GGA-PBE run on Cu2MnF6 (space group P-3m1, #164) finished: net magnetization = 0.3 Bohr magnetons per atom
HSE run on Tl2AgGaF6 (space group Fm-3m, #225) finished: net magnetization = 0.0 Bohr magnetons per atom